Within hybrid DFT (HSE06), a defect pair of a silicon vacancy and fluorine on the oxygen site in tetragonal ZrSiO₄ [I4₁/amd] (lowest-energy configuration for each charge state) (remark: the supercell may bias an open shell's anisotropy; not checked against measurements) is found to have a slope of the formation energy with tensile biaxial strain in the (001) plane (charge 0) of -78 meV/%, a slope of the formation energy with tensile strain under uniaxial stress along [100] (charge 0, minimum over orientations) of -80 meV/% and a slope of the formation energy with tensile strain under uniaxial stress along [100] (charge 0, maximum over orientations) of 5 meV/%.